Simulation summary

According to GGA-PBEsol, Ti4Zr4Bi3Sb (Amm2) (remark: doubtful: the cell and its end members may not have kept one structure) has an energy of mixing ΔE_mix (reference states: TiZrBi and TiZrSb, both in space group I4/mmm) of 3.310 meV/atom.